## InGaZnO4 (amorphous, low density, 4.75 g/cm³), O atom (bonded to 1 In, 1 Ga and 1 Zn at 1.82 to 2.05 Å), pristine structure from quench run 3
r²SCAN with semicore states results
remark: such values missed their lab check; a learned potential made the glass
quadrupole coupling C_Q of ¹⁷O: 4.96 MHz